When Al(CH₃)₂Cl* → Al(CH₃)Cl* + CH₃* on the (110) face of NiAl, Al/Ni-terminated, with 7.5 Cl nm⁻² preadsorbed (A = 0.94 nm²) is calculated with harmonic transition-state theory on r2SCAN+rVV10//rev-vdW-DF2 (remark: the same calculation in rev-vdW-DF2 missed its lab check on clean surfaces' barriers; only an estimate, as no saddle converged; may be too fast, as any rise to the separated fragments isn't counted), the log10(sr) at 300 °C, with sr the reactive sticking coefficient without blocking by the layer is -9.9.